| Crystal | Case | Functional | Remark | Result |
|---|---|---|---|---|
| RuCp2 adsorbed on fluorinated wurtzite ZnO(10-10), with 11.9 F per nm² | coverage 0.75 per nm², intact | r2SCAN+rVV10 | the surface is metastable, as it has a lower form; a bond of the surface opens | q_ads (Bader, net) 0.40 e; adsorption-induced change in vacuum level, ΔE_vac -2.17 eV |
| SiMe3Cl adsorbed on TiN(111), with a full layer of O in the places of the next N, and H on one O in three | coverage 1.08 per nm², intact | r2SCAN+rVV10 | an idealized termination | q_ads (Bader, net) 0.03 e; ΔΦ -0.29 eV |
| BCl3 adsorbed on α-cristobalite SiO2(101) with 2.4 OSiMe3 and 2.4 OH per nm² | coverage 0.61 per nm², intact | r2SCAN+rVV10 | distant slab atoms move, so it may depend on the cell's size; one of several forms of this termination; at best metastable, as a reacted form is lower in r2SCAN+rVV10 | q_ads (Bader, net) -0.02 e; adsorption-induced change in vacuum level, ΔE_vac 0.53 eV |
| adsorbed CCHC on Rh(111) with preadsorbed N at 4.0 atoms/nm² | 1.01 nm² cell | rev-vdW-DF2 | - | total net Bader charge summed over the adsorbate atoms -0.52 e; Δφ on adsorption -0.32 eV; upper end of the adsorbate's harmonic vibrational spectrum 3055 cm⁻¹ |
| AlMe3 adsorbed on bare Nb(110) | coverage 0.81 per nm², intact | r2SCAN+rVV10 | at best metastable, as a reacted form is lower in r2SCAN+rVV10 | q_ads (Bader, net) -1.28 e; ΔΦ -0.47 eV |
| SiH(NMe2)3 adsorbed on Si0.5Ge0.5(100)-(2×1), with one H on each dimer atom | coverage 0.82 per nm², intact | r2SCAN+rVV10 | one random arrangement of the alloy | q_ads (Bader, net) -0.02 e; adsorption-induced change in vacuum level, ΔE_vac 0.01 eV |
| aniline adsorbed on bare β-Mo2N(001) | coverage 0.69 per nm², intact | r2SCAN+rVV10 | the surface is metastable, as it has a lower form | q_ads (Bader, net) -0.84 e; ΔΦ -0.17 eV |
| cyclo-CCCHCHCHCH adsorbed on Ir(111) | - | rev-vdW-DF2 | - | total net Bader charge summed over the adsorbate atoms -0.25 e; adsorption-induced work function change at a coverage of one adsorbate per 1.03 nm² -0.88 eV; upper end of the adsorbate's harmonic vibrational spectrum 3098 cm⁻¹ |
| CH2OH adsorbed on Ni/Si-terminated NiSi(010) (axes b < a < c) | - | rev-vdW-DF2 | - | total net Bader charge summed over the adsorbate atoms -0.79 e; adsorption-induced work function change at a coverage of one adsorbate per 1.16 nm² -0.38 eV; upper end of the adsorbate's harmonic vibrational spectrum 3025 cm⁻¹ |
| CF2 at the mono-H-terminated Si(110) surface, one H per topmost Si | coverage 0.80 per nm², intact | r2SCAN+rVV10 | at best metastable, as a reacted form is lower in r2SCAN+rVV10; a bond of the surface opens; some Bader basins are ill defined | q_ads (Bader, net) -0.85 e |
| SiH2SiH2 adsorbed on Mo(111) | - | rev-vdW-DF2 | - | total net Bader charge summed over the adsorbate atoms -0.73 e; adsorption-induced work function change at a coverage of one adsorbate per 1.2 nm² 0.16 eV; upper end of the adsorbate's harmonic vibrational spectrum 2067 cm⁻¹ |
| SiH3N(CH3)2 adsorbed on Si-terminated CoSi2(111) with 16.1 × 10¹⁴ atoms/cm² of predeposited Si | 1.12 nm² cell | rev-vdW-DF2 | - | total net Bader charge summed over the adsorbate atoms -0.04 e; Δφ on adsorption -1.33 eV; upper end of the adsorbate's harmonic vibrational spectrum 3027 cm⁻¹ |
| SiMe3(NMe2) adsorbed on fluorinated β-Ga2O3(010), with 2.9 terminal F and 8.7 bridging F per nm² | coverage 0.73 per nm², intact | r2SCAN+rVV10 | the surface is metastable, as it has a lower form | q_ads (Bader, net) 0.30 e; adsorption-induced change in vacuum level, ΔE_vac -1.19 eV |
| Ru(cymene)(chd) adsorbed on Ru(0001) precovered with 3.8 NH per nm² | 1.59 nm² cell, chd: 1,3-cyclohexadiene, cymene: p-cymene | rev-vdW-DF2 | - | total net Bader charge summed over the adsorbate atoms -0.03 e; Δφ on adsorption -0.33 eV; upper end of the adsorbate's harmonic vibrational spectrum 3075 cm⁻¹ |
| CH3N(CH3)CHC(CH2)O adsorbed on Ni-terminated δ-Ni2Si(100) (axes b < a < c) | - | rev-vdW-DF2 | - | total net Bader charge summed over the adsorbate atoms -0.50 e; adsorption-induced work function change at a coverage of one adsorbate per 1.05 nm² -0.83 eV; upper end of the adsorbate's harmonic vibrational spectrum 3099 cm⁻¹ |
| AlH(Me-amd) on Al/Rh-terminated RhAl(110) | Me-amd: N,N'-dimethylacetamidinate | rev-vdW-DF2 | - | total net Bader charge summed over the adsorbate atoms 0.94 e; adsorption-induced work function change at a coverage of one adsorbate per 1.01 nm² -1.57 eV; upper end of the adsorbate's harmonic vibrational spectrum 3053 cm⁻¹ |